| Formula | Symmetry | Case | Method | Remark | Result |
|---|---|---|---|---|---|
| amorphous In-Ga-Zn oxide (In:Ga:Zn = 1:3:2) | - | Ga atom (bonded to 4 O; 2.98 Å from the defect) at interstitial H (charge -1; as a hydroxyl; nearest metals Zn at 2.4 Å, In at 2.7 Å, Ga at 2.7 Å, Zn at 2.7 Å and In at 2.8 Å) | LAK on r2SCAN geometries | such values missed their lab check; a learned potential made the glass; metals trap two of the electrons, and in HSE06 such forms are almost never as stable as charge +1; includes a lasting rearrangement of the glass | quadrupole coupling C_Q of ⁷¹Ga -11.7 MHz |
| neutral Cl atom interacting with a neutral Bi atom in vacuum | - | lowest electronic state found, relative to the separate atoms | scalar-relativistic ωB97M-V | not checked against measurements; lacks spin-orbit coupling, which matters here | interaction energy (1 Å apart) 177.4 eV; interaction energy (1.1 Å apart) 119.0 eV; interaction energy (1.2 Å apart) 80.39 eV; interaction energy (1.3 Å apart) 53.97 eV; interaction energy (1.4 Å apart) 35.61 eV; interaction energy (1.5 Å apart) 22.82 eV |
| 2H-MoTe2 | P63/mmc, #194 | In at the Mo position | r2SCAN+rVV10 | this charge state isn't settled | Bader charge of the In atom (defect charge +2) 0.78 e; Bader charge of the In atom (defect charge 0) 0.78 e; Bader charge of the In atom (defect charge -1) 0.85 e |
| the gas-phase reaction GeHI3 → GeI3 + H | - | - | a collision-limit estimate on CCSD(T)//PBE0-D3(BJ) | not checked against measurements | log10 of an upper bound on the high-pressure rate constant in s⁻¹ (200 °C) -16.2; log10 of an upper bound on the high-pressure rate constant in s⁻¹ (300 °C) -10.4; log10 of an upper bound on the high-pressure rate constant in s⁻¹ (400 °C) -6.4 |
| an adlayer of atomic C on Al/Ni-terminated NiAl(110) | - | 0.94 nm² cell | rev-vdW-DF2 | the surface itself rearranges | work function (6.4 per nm²) 4.56 eV; work function (8.5 per nm²) 4.82 eV; mean Bader charge per adsorbate (8.5 per nm²) -1.73 e |
| one Ir atom on a suspended 1H-MoS2 monolayer having a single upper-face S vacancy, with 6% biaxial tensile strain | - | - | rev-vdW-DF2 on r2SCAN+rVV10 geometries | not checked against measurements | barrier to pass through the sheet from where it lands (from above) 1.44 eV; barrier to pass through the sheet from where it lands (from below) 0.89 eV |
| tetragonal PbTiO3(001) thin film (space group P4mm) with vanadium (001) top and bottom electrodes shorted together | - | 17 cation planes thick, ending in TiO2, bcc V strained to fit the film, abrupt single-domain model | PBEsol with a finer k-mesh on r2SCAN+rVV10 geometries | the same calculation in HSE06 missed its lab check; the electrode is strained by up to 7.9%; sensitive to the k-mesh; carriers spilled into the film in r2SCAN+rVV10, so barriers and fields reflect a pinned band edge, not the interface | electron barrier (interface that the polarization points away from) 0.09 eV; electron barrier (interface that the polarization points toward) -0.37 eV; hole barrier (interface that the polarization points away from) 1.55 eV; hole barrier (interface that the polarization points toward) 2.01 eV |
| an antiparallel bilayer of PtSe2 on GaSe sliding from AbbA BaC to AbbA CbA stacking | - | sites lettered from the bottom, anions in capitals, strained to a common lattice | LDA | not checked against measurements | peak interlayer shear stress (out of AbbA CbA stacking) 565 MPa |